TASK run on In2Al2PSb3 (Cmm2, No. 35) finished: electron effective mass = 0.18 electron masses
mTASK run on Cd2Zn4S2TeSe3 (Cm, No. 8) finished: electron effective mass = 0.18 electron masses
r2SCAN run on Rb3K5Pd4S4Se4 (P1) (remark: doubtful) finished: electron effective mass = 0.66 electron masses
r2SCAN run on Ca2CrNbO6 (P21/c, No. 14) (remark: not the ground state) finished: electron effective mass = 0.77 electron masses
PBEsol run on LaCoPoO6 (P312, No. 149) finished: electron effective mass = 1.34 electron masses
r²SCAN+D4 run on Mg2CdS2Se (Cmc21, No. 36) finished: electron effective mass = 0.24 electron masses
r2SCAN run on InGa4AlSb6 (Cm, No. 8) finished: electron effective mass = 0.06 electron masses
TASK run on Li2MgZrS4 (P2/m, No. 10) finished: electron effective mass = 0.51 electron masses
HSE06 run on Li3AsSSe3 (Cm, No. 8) (remark: doubtful) finished: electron effective mass = 0.90 electron masses
HISS run on FrTlCl3 (Fm-3m, No. 225) finished: electron effective mass = 0.35 electron masses
PBEsol run on Sr2Bi2O4BrCl (Pm) finished: electron effective mass = 0.86 electron masses
PBEsol run on InAl2GaP3Sb (Pm, No. 6) (remark: doubtful: the gap is so narrow that the bands may be inverted) finished: electron effective mass = 0.13 electron masses